Computed values

| Formula | Space group | System | Method | Remark | Result |
|---|---|---|---|---|---|
| monoclinic HfO2 | P21/c | Si on Hf's site next to Si on Hf's site, charge +1, C1 symmetry, local vibrational mode: the highest of 2, mainly a stretch of O-Si | r²SCAN | its lab check passed, but had no case like this | isotopic shift of the harmonic frequency on replacing both ²⁸Si atoms of the defect with ³⁰Si -5.2 1/cm; change in harmonic vibrational frequency on ¹⁸O labelling of one ¹⁶O lying 1.64 Å from the Si of the defect -39.2 1/cm |
| 2H-WSe₂ | - | H at an interstitial site next to a Nb-on-W substitution, 2H polytype, at the measured lattice, charge 0, C2v symmetry, local vibrational mode: the 3rd highest of 4 | r²SCAN | - | H→D isotope shift of the defect's harmonic vibrational frequency -232.6 1/cm; harmonic isotopic frequency ratio ω_H/ω_D (D substituted for the H atom of the defect) 1.408 |
| CuAu-I ordered InGaAs2 | P-4m2 | Be on Ga's site next to interstitial H, In and Ga in alternate (001) planes (the real alloy is mostly random), charge 0, Cs symmetry, local vibrational mode: the 5th highest of 6, a bend or wag of H across its bonds to As and Be | r²SCAN | the cell may be too small | H→D isotope shift of the defect's harmonic vibrational frequency -110.0 1/cm; harmonic isotopic frequency ratio ω_H/ω_D (D substituted for the H atom of the defect) 1.360 |
| anatase TiO2 | I41/amd | vacancy of O next to interstitial H, charge +1, C2v symmetry, local vibrational mode: the highest of 2 | r²SCAN | the H fills the vacancy | H→D isotope shift of the defect's harmonic vibrational frequency -343.9 1/cm; harmonic isotopic frequency ratio ω_H/ω_D (D substituted for the H atom of the defect) 1.361 |
| wurtzite GaN | P6₃mc | Be at an interstitial site next to a B-on-Ga substitution, charge +2, Cs symmetry, local vibrational mode: the 9th highest of 13, in a phonon gap | r²SCAN | its lab check passed, but had no case like this | Δω_harm (¹¹B→¹⁰B at defect B) 0.5 1/cm; change in harmonic vibrational frequency upon ¹⁵N labeling of one ¹⁴N located 1.64 Å from the Be of the defect -4.2 1/cm |
| Si2N2O | Cmc21 | P on Si's site next to P on Si's site, charge 0, C1 symmetry, local vibrational mode: the highest of 2, mainly a stretch of N-P | r²SCAN | its lab check passed, but had no case like this | change in harmonic vibrational frequency upon ¹⁵N labeling of one ¹⁴N located 1.53 Å from the P of the defect -32.0 1/cm |
| zincite (ZnO) | - | S-on-O substitution next to a Cu-on-Zn substitution, charge +2, C1 symmetry, local vibrational mode: the highest of 3 found about its light atoms, mainly a stretch of O-S | r²SCAN | its lab check passed, but had no case like this | Δω_harm (³²S → ³⁴S, defect S atom) -6.2 1/cm; change in harmonic vibrational frequency on ¹⁸O labelling of one ¹⁶O lying 1.66 Å from the S of the defect -26.7 1/cm |
| 4H-SiC | - | S-on-C substitution next to a Mg-on-Si substitution, 4H polytype, charge 0, C3v symmetry, local vibrational mode: the 2nd highest of 3, mostly of atoms other than the defect's Mg, 2-fold degenerate, in a phonon gap | r²SCAN | its lab check passed, but had no case like this | ²⁴Mg → ²⁶Mg isotope shift of the harmonic frequency (defect Mg atom substituted) -1.6 1/cm |
| m-ZrO₂ | - | N-on-O substitution, charge +2, at a 3-fold site of O, C1 symmetry, local vibrational mode: the only one, mainly a stretch of O-N | r²SCAN | its lab check passed, but had no case like this | isotopic shift in harmonic frequency on replacing the defect's ¹⁴N with ¹⁵N -18.2 1/cm; change in harmonic vibrational frequency on ¹⁸O labelling of one ¹⁶O lying 1.39 Å from the N of the defect -24.6 1/cm |